the reaction NCH2CH2N* → NCH2CHN* + H* on Al/Ni-terminated NiAl(110)
functional: rev-vdW-DF2
remark: this method missed its lab check
intrinsic activation energy of the surface step, from the adsorbed reactant: 0.92 eV